Computed values

Task: estimate the r2SCAN+rVV10 result for an As atom (bonded to 3 H, and to In of the surface) of intact adsorbed AsH3 on pristine InP (110) facet (θ = 0.68 nm⁻²).
Answer: shortest As–H bond length 1.50 angstrom, maximum As–H bond length 1.51 angstrom, As–In(surf) bond length 2.87 angstrom and height relative to the topmost heavy atom of the surface before adsorption 1.8 angstrom